DFT results

When hexagonal PbKP(11$\bar{2}$0) surface (space group P6$_{3}$mc) (8.3 Å thick film) is calculated with r2SCAN+SOC (remark: doubtful: it includes the strain energy of another functional's geometry), the surface energy σ is 0.46 J m-2.
We ran DFT-r2SCAN on orthorhombic SnAg$_{3}$(100) surface (space group Imm2) (7.8 Å thick film) and found that its surface energy σ is 0.70 J m-2.
We ran r2SCAN+SOC on cubic InPtMg(110) surface (space group F$\bar{4}$3m) (8.9 Å thick film) (remark: doubtful: it includes the strain energy of another functional's geometry) and found that its surface energy σ is 0.99 J m-2.
We ran DFT-PBEsol on monoclinic Al$_{3}$Ga$_{2}$N$_{5}$(001) surface (space group C2/m) (9.2 Å thick film) and found that its surface energy σ is 2.05 J m-2.
When the (110) surface of TiVMoCo (space group F-43m) (4.2 Å film) is calculated with DFT-PBEsol, the surface energy σ is 2.58 J m-2.
We ran DFT-HSE06 on tetragonal Cs$_{5}$HF$_{4}$(110) surface (space group I4/m) (6.7 Å thick film) and found that its surface energy σ is 0.19 J m-2.
We ran r2SCAN+rVV10 on tetragonal AgPdSrSi$_{2}$(100) surface (space group I$\bar{4}$m2) (4.3 Å thick film) (remark: doubtful: it includes the strain energy of another functional's geometry) and found that its surface energy σ is 1.13 J m-2.
We ran SevenNet-l3i5 (machine-learned potential) on the (11-20) surface of Hf2TiVN4 (space group R-3m) (6.2 Å film) and found that its surface energy σ is 2.25 J m-2.
We ran SCAN on tetragonal Al$_{2}$GeTe(110) surface (space group I$\bar{4}$2d) (10.5 Å thick film) (remark: doubtful: it includes the strain energy of another functional's geometry) and found that its surface energy σ is 0.71 J m-2.
We ran r2SCAN+rVV10 on the (11-20) surface of La2RhAs2 (space group P63/mmc) (6.4 Å film) and found that its surface energy σ is 1.41 J m-2.
When the (001) surface plane of monoclinic niobium dioxide (NbO$_{2}$) (space group P2$_{1}$/c) (7.6 Å thick film) is calculated with SevenNet-0 (machine-learned potential), the surface energy σ is 1.05 J m-2.
We ran SevenNet-l3i5 (machine-learned potential) on rhombohedral AlInO$_{3}$(11$\bar{2}$0) surface (space group R3c) (5.1 Å thick film) and found that its surface energy σ is 1.09 J m-2.
We ran DFT-r2SCAN on the (110) surface of MoCo3Al2 (space group P4/mmm) (5.8 Å film) (remark: doubtful: it includes the strain energy of another functional's geometry) and found that its surface energy σ is 2.72 J m-2.
We ran DFT-HSE06 on trigonal Sn$_{2}$Au$_{2}$CaSr(11$\bar{2}$0) surface (space group P$\bar{3}$m1) (4.8 Å thick film) (remark: doubtful: it includes the strain energy of another functional's geometry) and found that its surface energy σ is 0.77 J m-2.
We ran MACE-MPA-0 (machine-learned potential) on scheelite-type barium tungstate(001) surface (space group I4$_{1}$/a) (9.4 Å thick film) and found that its surface energy σ is 0.41 J m-2.
When tetragonal Ni$_{3}$Ir(110) surface (space group P4/mmm) (5.5 Å thick film) is calculated with r2SCAN+rVV10 (remark: doubtful: it includes the strain energy of another functional's geometry), the surface energy σ is 2.94 J m-2.
We ran DFT-PBEsol on orthorhombic NiCoFe$_{2}$(110) surface (space group Pmmm) (8.1 Å thick film) and found that its surface energy σ is 2.50 J m-2.
When orthorhombic Al$_{6}$NiRu$_{3}$(010) surface (space group Amm2) (4.3 Å thick film) is calculated with DFT (LDA) (remark: doubtful: it includes the strain energy of another functional's geometry), the surface energy σ is 2.31 J m-2.
When orthorhombic SnAuSb(001) surface (space group Pbca) (6.6 Å thick film) is calculated with PET-OMAD-S (machine-learned potential), the surface energy σ is 0.39 J m-2.
When tetragonal CuRuMo$_{2}$(110) surface (space group P4mm) (9.0 Å thick film) is calculated with DFT-PBEsol, the surface energy σ is 2.21 J m-2.
When the (100) surface plane of orthorhombic dicopper tin trisulfide (Cu$_{2}$SnS$_{3}$) (space group Cmc2$_{1}$) (17.0 Å thick film) is calculated with PET-MAD-S 1.6 (machine-learned potential), the surface energy σ is 0.30 J m-2.
We ran mBEEF on hexagonal GaNi$_{2}$La(10$\bar{1}$0) surface (space group P6$_{3}$/mmc) (14.4 Å thick film) (remark: doubtful: it includes the strain energy of another functional's geometry) and found that its surface energy σ is 1.53 J m-2.
We ran r2SCAN+SOC on trigonal Ag$_{3}$Au$_{2}$La$_{4}$(11$\bar{2}$0) surface (space group P$\bar{3}$m1) (10.2 Å thick film) (remark: doubtful: it includes the strain energy of another functional's geometry) and found that its surface energy σ is 0.87 J m-2.
When orthorhombic SnNbTi$_{2}$(001) surface (space group Cmcm) (4.7 Å thick film) is calculated with PET-OMat-S (machine-learned potential) (remark: doubtful: the cells may differ in a second way, such as a distortion that only some of them made, so their differences needn't come from the stated change), the surface energy σ is 1.57 J m-2.
When tetragonal Au$_{2}$EuGe$_{2}$(100) surface (space group I4/mmm) (8.8 Å thick film) is calculated with HISS (remark: doubtful: it includes the strain energy of another functional's geometry), the surface energy σ is 0.90 J m-2.
When hexagonal Al$_{3}$Pd$_{2}$IrY$_{3}$(10$\bar{1}$0) surface (space group P$\bar{6}$2m) (18.1 Å thick film) is calculated with HISS (remark: doubtful: it includes the strain energy of another functional's geometry), the surface energy σ is 1.33 J m-2.
We ran optB88-vdW on orthorhombic AuPtNb(010) surface (space group Cmcm) (14.9 Å thick film) (remark: doubtful: it includes the strain energy of another functional's geometry) and found that its surface energy σ is 2.72 J m-2.
We ran r2SCAN+rVV10 on tetragonal Ga$_{4}$InAs$_{2}$Sb$_{3}$(100) surface (space group I$\bar{4}$m2) (4.3 Å thick film) and found that its surface energy σ is 0.56 J m-2.
When the (001) surface of CaCoGa4 (space group Pmma) (20.3 Å film) is calculated with SevenNet-l3i5 (machine-learned potential), the surface energy σ is 0.49 J m-2.
When tetragonal PdIr$_{4}$Sc$_{5}$(110) surface (space group P4/mmm) (6.7 Å thick film) is calculated with DFT (LDA) (remark: doubtful: it includes the strain energy of another functional's geometry), the surface energy σ is 2.29 J m-2.
We ran DFT-PBEsol on orthorhombic PtNa$_{2}$S$_{2}$(100) surface (space group Cmc2$_{1}$) (3.6 Å thick film) and found that its surface energy σ is 0.67 J m-2.
We ran HSE12s on monoclinic PdHfSi(010) surface (space group P2$_{1}$/m) (7.8 Å thick film) (remark: doubtful: it includes the strain energy of another functional's geometry) and found that its surface energy σ is 2.37 J m-2.